## orthorhombic Na$_{2}$Zn$_{2}$Si$_{2}$O$_{7}$ (Ama2), (100) surface plane
r2SCAN meta-GGA results
E$_{surf}$: 0.71 J/m²

## monoclinic LaSeS (P2$_{1}$/c), (10-2) surface plane
r2SCAN+rVV10 results
E$_{surf}$: 0.78 J/m²

## scheelite-type LiBiF$_{4}$, (101) surface plane
r2SCAN meta-GGA results
E$_{surf}$: 0.43 J/m²

## tetragonal ScZn$_{12}$ (I4/mmm), (001) surface plane
r2SCAN meta-GGA results
E$_{surf}$: 1.19 J/m²

## MnFe8 (R-3), (21-31) surface
r2SCAN meta-GGA results
E$_{surf}$: 2.34 J/m²

## tetragonal Fe$_{6}$RhSi (P4/mmm), (113) surface plane
r2SCAN meta-GGA results
E$_{surf}$: 2.26 J/m²

## antiperovskite Er$_{3}$TlC, (110) surface plane
GGA-PBEsol results
E$_{surf}$: 1.49 J/m²

## triclinic Na$_{4}$PbO$_{4}$ (P-1), (110) surface plane
r2SCAN meta-GGA results
E$_{surf}$: 0.55 J/m²